{"formula": "hydroxylated monoclinic HfO2(001), with 7.6 bridging OH per nm²", "case": "surface Hf atom (bonded to 6 O, and to N of the adsorbate; 0.9 Å below the adsorbate-free surface's top heavy atom) beside the adsorbed product of the step O-H* + Hf(NEtMe)4 → O-Hf(NEtMe)3* + HNEtMe, coverage 0.95 per nm²", "xc": "HSE06 ΔSCF on r2SCAN+rVV10 geometries", "remark": "its lab check passed, but had no case like this; its calibration, in a metal, may not carry over; the product may have lower forms; less sure for a transition metal in a compound", "Hf 4f7/2 XPS binding energy referred to the vacuum level of the surface before adsorption and calibrated to a single measured peak [eV]": 21.38}